Computed values

With optPBE-vdW, we obtain for P substituting for C (site 1 of 2) in GeSiC [Cm, No. 8] (1 in 12) a density of states within about 0.4 eV of the Fermi level of 0.131 states/eV per atom.

Calculations on a neutral H interstitial in Ga₃BNAs₃ [P1, No. 1] (32-atom cell) with r2SCAN+rVV10 yield a density of states within about 0.4 eV of the Fermi level of 0.109 states/eV per atom.

Calculations on Ta substituting for vanadium (13-fold site) in V₃Pd₂ [I4/mmm, No. 139] (1 in 15) with DFT (r2SCAN) yield a density of states within about 0.4 eV of the Fermi level of 0.851 states/eV per atom.

With DFT (PBEsol), we obtain for a neutral vanadium vacancy (next to 7 V and 1 Zn) in V₇Zn [R-3m, No. 166] (32-atom cell) a density of states within about 0.4 eV of the Fermi level of 1.233 states/eV per atom.

With r2SCAN+SOC, we obtain for W substituting for Nb in YNb₂Pd₉ [P4/mmm, No. 123] (1 in 8) a density of states within about 0.4 eV of the Fermi level of 0.840 states/eV per atom.

Calculations on In substituting for Au (site 2 of 2) in Sr₅Au₂Ag [Fmmm, No. 69] (1 in 8) with SOGGA11 yield a density of states within about 0.4 eV of the Fermi level of 0.777 states/eV per atom.

With DFT (r2SCAN), we obtain for Mn substituting for Cu in Ag5Cu [P-3m1] (1 in 4) a density of states within about 0.4 eV of the Fermi level of 0.284 states/eV per atom, a spin polarisation near the Fermi level of -13.23 %, a net spin moment of the cell of 4.509 μB and a largest spin moment on one atom of 4.420 μB.

Calculations on Zn₈S₃O₂SeTe₂ [Pmm2, No. 25] with LAK yield a density of states within about 0.4 eV of the Fermi level of 0.082 states/eV per atom.

Calculations on Ta2Mo [P-3m1] with SCAN+rVV10 yield a density of states within about 0.4 eV of the Fermi level of 0.961 states/eV per atom.

With BEEF-vdW, we obtain for Sc substituting for Mg in MgFeBi₂O₆ [R3, No. 146] (1 in 4) a density of states within about 0.4 eV of the Fermi level of 0.208 states/eV per atom, a spin polarisation near the Fermi level of -2.95 %, a net spin moment of the cell of 16.86 μB and a largest spin moment on one atom of 3.932 μB.

With hybrid DFT (HSE06), we obtain for Zr substituting for Hf in HfGe₂ [P3₂12, No. 153] (1 in 9) a density of states within about 0.4 eV of the Fermi level of 0.296 states/eV per atom.

Calculations on Y₄SiSeS₂ [P2/m, No. 10] with BEEF-vdW yield a density of states within about 0.4 eV of the Fermi level of 0.338 states/eV per atom.

Calculations on Ca₄Ga₂N [I4₁/amd, No. 141] with WC yield a density of states within about 0.4 eV of the Fermi level of 0.379 states/eV per atom.

Calculations on Sn substituting for In in La₃In₄Ge [I4/mcm, No. 140] (1 in 16) with DFT (PBEsol) yield a density of states within about 0.4 eV of the Fermi level of 0.629 states/eV per atom.

With DFT (r2SCAN), we obtain for a neutral Zn vacancy (site 4 of 6) in Mg₃Zn₈Ga [Cm, No. 8] (36-atom cell) a density of states within about 0.4 eV of the Fermi level of 0.279 states/eV per atom.

Calculations on Br substituting for Te (site 2 of 3) in HfPd₂Te₆ [P-3m1, No. 164] (1 in 24) with rVV10 yield a density of states within about 0.4 eV of the Fermi level of 0.504 states/eV per atom.